We ran transition-state theory on r2SCAN+rVV10 on the reaction Ru(cymene)(chd·H)* + H2 → RuH(cymene)(chd·H)* + H* (with that H on an atom that held the fragment) on O-Ru(cymene)(chd·H)*-decorated amorphous SiO2 (4.1 OH per nm²), made by O-H* + Ru(cymene)(chd) → O-Ru(cymene)(chd·H)* (surface cell area 1.45 nm², p = 10 Pa) (remark: not checked against measurements; a lower path may exist; one patch of a glass that a learned potential made; the precursor's own reaction is doubtful; the slab has a lower form) and found that its Arrhenius activation energy for reaction from the adsorbed state (250 °C) is 1.12 eV, its log10 of the first-order pre-exponential factor for reaction of the adsorbed species in s⁻¹ at 250 °C is 9.8, its log10 of the forward rate constant from the adsorbed state (s⁻¹) at 250 °C is -1.0 and its base-10 logarithm of the per-site forward rate in s⁻¹ at 250 °C, assuming no reverse reaction is -7.3.